First-principles data

a-InGaZnO4 model prepared by cooling at 270 K/ps, 24 Zn atoms, defect-free, quenched sample 5 by r2SCAN with semicore states (remark: such values missed their lab check; a learned potential made the glass) -> mean size of the quadrupole coupling C_Q of ⁶⁷Zn (over all) 23.1 MHz, mean size of the quadrupole coupling C_Q of ⁶⁷Zn (over the 21 bonded to 4 O) 23.0 MHz, mean size of the quadrupole coupling C_Q of ⁶⁷Zn (over the 3 bonded to 5 O) 23.6 MHz